DFT results

Hf₃C₂Sb (P6₃/mmc, #194)
functional: r2SCAN+rVV10
interfacial adhesion work W_adh with Ru(0001) at the r²SCAN+rVV10 level: 5.26 J m⁻²

Ni₃RuSi₂ (Pmc2₁, #26)
functional: r2SCAN+rVV10
interfacial adhesion work W_adh with Ru(0001) at the r²SCAN+rVV10 level: 4.88 J m⁻²
ratio of work of adhesion to work of cohesion for the interface with Ru(0001) (DFT, r2SCAN+rVV10): 0.757